formula  case  method  remark  result
carbon dangling bond back-bonded to three silicon atoms near the interface of SiO₂ on the polar basal faces of 4H-SiC (model #2)  0.9 Å into the 4H-SiC from interface 2, the C face, (000-1), of 4H-SiC against SiO2  HSE06  one site in one model  net spin moment (charge state -1) 0.00 μB; length of the C atom's shortest bond, to Si (charge state -1) 1.781 Å; intrinsic atomic orbital (IAO) charge of the C atom (charge state -1) -1.19 e
interstitial H near the interface of Al2O3 on As-terminated In0.5Ga0.5As(001)  0.3 Å into the amorphous Al2O3 from interface 2, the lower As-terminated (001) face of In0.5Ga0.5As against Al2O3, bonded to 1 O at charge +1, bonded to 2 Al at charge -1  HSE06  one site in one model  net spin moment (charge state +1) 0.00 μB; length of the H atom's shortest bond, to O (charge state +1) 0.965 Å; intrinsic atomic orbital (IAO) charge of the H atom (charge state +1) 0.40 e
an adatom of Sn on free-standing monolayer SnS (puckered)  -  HSE06  such sites, shapes and spins missed their lab check  net spin moment (charge +2) 0.0 μB; net spin moment (charge +1) 1 μB; net spin moment (charge 0) 0.0 μB; net spin moment (charge -1) 1 μB; net spin moment (charge -2) 0.0 μB
V_O–2F complex near the interface of a-Al₂O₃ on a-InGaZnO₄  1.2 Å into the amorphous Al2O3 from interface 1  HSE06  one site in one model  net spin moment (charge state 0) 0.00 μB
O vacancy plus 2 Cl near the a-SiO₂/a-InGaZnO₄ heterointerface, model 2  0.5 Å into the amorphous InGaZnO4 from interface 1  HSE06  one site in one model  net spin moment (charge state 0) 0.00 μB
I_Se in free-standing monolayer 2H-WSe₂  -  HSE06  the spin is unsure; such sites, shapes and spins missed their lab check  net spin moment (charge -1) 2 μB
interstitial H near the interface of amorphous ZrO2 on amorphous Al2O3  2.8 Å into the amorphous ZrO2 from interface 1, bonded to 1 O at charge +1, bonded to 2 Zr at charge -1  HSE06  one site in one model; the H stays a proton, with its electrons on the stack's own atoms  net spin moment (charge state 0) 1 μB; length of the H atom's shortest bond, to O (charge state 0) 0.963 Å; intrinsic atomic orbital (IAO) charge of the H atom (charge state 0) 0.39 e; largest Hirshfeld spin of one atom, on Zr (charge state 0) 0.47 μB
oxygen vacancy near the a-Al₂O₃/a-InGa₃Zn₂O₈ interface  6.3 Å into the amorphous InGa3Zn2O8 from interface 1, at a site bonded to 1 Ga + 2 In + 1 Zn  HSE06  one site in one model  net spin moment (charge state +2) 0.00 μB; shortest distance across the vacancy, Ga-Zn (charge state +2) 3.07 Å
substitutional vanadium at the Mo site with an adjacent H adatom in free-standing monolayer 2H-MoTe₂  -  HSE06  the same atoms are lower as another defect; such sites, shapes and spins missed their lab check  net spin moment (charge +1) 1 μB; distance from the V atom to its nearest neighbour, Te (charge +1) 2.64 Å; Bader charge of the V atom (charge +1) 1.07 e; distance from the H atom to its nearest neighbour, Mo (charge +1) 1.73 Å; height of the H atom above the sheet's outer atomic plane (charge +1) 0.03 Å; Bader charge of the H atom (charge +1) -0.21 e
interstitial H near the interfaces of the HfO₂/SiO₂ stack on Si(001)  0.2 Å into the Si from interface 1, the upper (001) face of Si against SiO2, bonded to 2 Si at charge +1, bonded to 1 Si at charge -1  HSE06  one site in one model  net spin moment (charge state +1) 0.00 μB; length of the H atom's shortest bond, to Si (charge state +1) 1.651 Å; intrinsic atomic orbital (IAO) charge of the H atom (charge state +1) -0.16 e
an O vacancy near the interface of monoclinic HfO2(001) on amorphous SiO2  0.6 Å into the amorphous SiO2 from interface 1, at a site bonded to 1 Hf + 1 Si  HSE06  one site in one model  net spin moment (charge state -2) 0.00 μB; shortest distance across the vacancy, Si-Hf (charge state -2) 2.90 Å
vanadium on W's site in free-standing monolayer WS2 (2H) under 4% biaxial tension  -  HSE06  such sites, shapes and spins missed their lab check  net spin moment (charge +1) 0.0 μB; distance from the V atom to its nearest neighbour, S (charge +1) 2.38 Å; net spin moment (charge 0) 1 μB; distance from the V atom to its nearest neighbour, S (charge 0) 2.42 Å; Bader charge of the V atom (charge 0) 1.47 e; net spin moment (charge -1) 0.0 μB
oxygen vacancy near the a-Al₂O₃/a-InGaZn₄O₇ interface  1.4 Å into the amorphous InGaZn4O7 from interface 2, at a site bonded to 2 In + 2 Zn  HSE06  one site in one model  net spin moment (charge state +1) 1 μB; shortest distance across the vacancy, Zn-Zn (charge state +1) 3.06 Å; largest Hirshfeld spin of one atom, on Zn (charge state +1) 0.26 μB
near-interface H interstitial in Al₂O₃/Si(001)  0.2 Å into the Si from interface 2, the lower (001) face of Si against Al2O3, bonded to 1 O at charge +1, bonded to 1 Si at charge -1  HSE06  one site in one model  net spin moment (charge state -1) 0.00 μB; length of the H atom's shortest bond, to Si (charge state -1) 1.488 Å; intrinsic atomic orbital (IAO) charge of the H atom (charge state -1) -0.17 e
interstitial H near the interface of SiO2 on Si(001) under 1.5% biaxial compression  8.3 Å into the Si from interface 1, bonded to 2 Si at charge +1, bonded to 1 Si at charge -1  HSE06  one site in one model  net spin moment (charge state +1) 0.00 μB; length of the H atom's shortest bond, to Si (charge state +1) 1.585 Å; intrinsic atomic orbital (IAO) charge of the H atom (charge state +1) -0.12 e
N on O's site with added H near the interface of amorphous HfO2 on amorphous InGa3Zn2O8  6.4 Å into the amorphous InGa3Zn2O8 from interface 1  HSE06  one site in one model; its depth differs with its charge  net spin moment (charge state +2) 0.00 μB
O vacancy with extra NH, near the a-HfO₂/a-In₂O₃ interface  1.3 Å into the amorphous In2O3 from interface 1  HSE06  one site in one model; the passivant doesn't stay bonded at the defect  net spin moment (charge state +4) 0.00 μB
O vacancy near the interface of amorphous HfO₂ on monolayer WS₂  2.1 Å into the amorphous HfO2 from interface 1, at a site bonded to 3 Hf  HSE06+D3(BJ)  one site in one model  net spin moment (charge state +2) 0.00 μB; shortest distance across the vacancy, Hf-Hf (charge state +2) 3.28 Å
an N vacancy with added F near the interface of pseudomorphic Al0.25Ga0.75N on GaN(0001)  1.6 Å into the GaN from interface 1, the Ga face, (0001), of GaN against Al0.25Ga0.75N  HSE06  one site in one model  net spin moment (charge state 0) 0.00 μB; length of the F atom's shortest bond, to Ga (charge state 0) 1.917 Å; intrinsic atomic orbital (IAO) charge of the F atom (charge state 0) -0.45 e
one N atom on free-standing graphene with a six-atom hole (one ring) whose 6 rim atoms are replaced by N  where it lands  HSE06-D3(BJ) on r2SCAN+rVV10 geometries  -  net spin moment 1 μB
an O vacancy near the interface of orthorhombic Hf0.5Zr0.5O2(100) on amorphous SiO2  0.6 Å into the amorphous SiO2 from interface 1, at a site bonded to 1 Hf + 1 Si  HSE06  one site in one model  net spin moment (charge state +2) 0.00 μB; shortest distance across the vacancy, Si-Hf (charge state +2) 4.36 Å
near-interfacial V_O center in the SiO₂ (amorphous)/β-Ga₂O₃(2̄01) stack  1.4 Å into the amorphous SiO2 from interface 1, at a site bonded to 2 Si  HSE06  one site in one model  net spin moment (charge state +1) 1 μB; shortest distance across the vacancy, Si-Si (charge state +1) 4.68 Å; largest Hirshfeld spin of one atom, on Si (charge state +1) 0.70 μB
substitutional NH at the Se site in a freestanding InSe monolayer  -  HSE06  such sites, shapes and spins missed their lab check  net spin moment (charge +1) 1 μB; net spin moment (charge 0) 0.0 μB
vanadium on Zr's site in free-standing monolayer 1T-ZrSe2  -  HSE06  such sites, shapes and spins missed their lab check  net spin moment (charge -1) 2 μB; distance from the V atom to its nearest neighbour, Se (charge -1) 2.62 Å; Bader charge of the V atom (charge -1) 1.47 e; net spin moment (charge -2) 3 μB; distance from the V atom to its nearest neighbour, Se (charge -2) 2.69 Å; Bader charge of the V atom (charge -2) 1.25 e